DFT results

Na2TeO4 (I4/mmm) by PBEsol -> K0 92 GPa
V5Se2S2 (C2/m), +3.6% biaxial strain in the (001) plane, other dimensions held by PBEsol -> computed band gap 0.00 eV